DFT results

| Formula | Case | Method | Remark | O 1s binding energy shift in the initial-state approximation, relative to the O mean in the pristine film [eV] | ΔE_B(O 1s, initial state) with respect to the same site in the defect-free cell [eV] |
|---|---|---|---|---|---|
| a-InGaZnO4 model prepared by cooling at 270 K/ps | O atom (bonded to 2 Ga and 1 Zn; 3.02 Å from the defect) at interstitial H (charge -1; as H on metal; nearest metals Zn at 1.7 Å, In at 1.9 Å, Zn at 2.6 Å, Ga at 2.8 Å and Ga at 3.0 Å) | DFT-r2SCAN | not checked against measurements; a learned potential made the glass; usually not the lowest form at this charge; without the cell's charged background, about 0.2 eV higher per unit of positive charge; with the core hole its sign may differ | 0.09 | 0.02 |